Calculated properties

At the DFT-r2SCAN level, Be substituting for Ga at the Ga-core 60° perfect dislocation in AsGa (F-43m, No. 216) (Burgers vector 1/2⟨110⟩, line along ⟨110⟩, glide plane (111), core structure: glide set, with a 5/7 ring and a single period, one defect per 16.0 Å of line) shows a nearest-neighbor distance of Be at the dislocation core, charge state -1 of 2.21 Å, a Löwdin atomic charge of Be at the dislocation core (defect charge state -1) of 1.38 e, a separation between the most favourable binding site and the centre of the dislocation core in charge state -1 of 4.3 Å and a percentage excess in Voronoi volume, in the pristine core, at its preferred site in charge state -1 of -6.4 %.